1. Hf-Cr-Sn compound HfCrSn2 [No. 63]: r2SCAN magnetization M 0.00 μB/atom
2. strontium calcium gold oxide (Sr8CaAu6O12) [No. 12]: r2SCAN volumetric mass density 7.13 g/cm3, cohesive energy per atom 4.70 eV per atom
3. magnesium cobalt carbide (MgCoC) [No. 10]: r2SCAN E_form 0.07 eV per atom
4. half-Heusler MnNiSb [No. 216]: r2SCAN volumetric mass density 7.65 g/cm3, energy relative to the most stable decomposition products -120 meV/atom, cohesive energy per atom 3.86 eV per atom, electronic density of states at the Fermi level N(E_F) 0.29 per eV per atom [measured: density = 7530 kg/m³ (C1_b half-Heusler)]
5. SrMgPF [No. 186]: r2SCAN E_form -2.26 eV per atom
6. nickel palladium germanide (NiPdGe) [No. 189]: the RPA on a reaction (on r²SCAN's orbitals) energy released on reaction with solid S (RPA) 0.57 eV per S atom
7. Mn-Pd compound MnPd7 [No. 225], double counting: fixed, bands: r2scan, kelvin: 600: r²SCAN+DMFT at 600 K with a fixed double counting, paramagnetic energy gap from paramagnetic DMFT 0.0 eV, largest long-lived local moment along one axis in paramagnetic DMFT 4.24 μB, maximum DMFT instantaneous local moment √⟨m_z²⟩ 4.31 μB
8. hexagonal Cr5Si3 [P63/mcm]: r2SCAN highest magnetic moment on any atom 2.80 μB, volume magnetization μ_0M 0.32 T, absolute value of the spin polarization at E_F 50 %, energy change from FM to the most stable non-FM ordering -138 meV per magnetic atom